{"formula": "Si", "case": "(Zn_Si + Cuᵢ) complex, charge 0, spin 1/2, about Cs symmetry, nucleus: Zn with 4 Si at 2.27 to 2.55 Å and 1 Cu at 2.32 Å, part of the defect, 2.55 Å from the atom with the most spin", "xc": "hybrid DFT (HSE06)", "site spin magnetisation (Voronoi-cell integration) [electrons]": 0.098, "atomic p spin population ρp (PAW sphere) [electrons]": 0.040, "atomic d spin population ρd (PAW sphere) [electrons]": 0.007}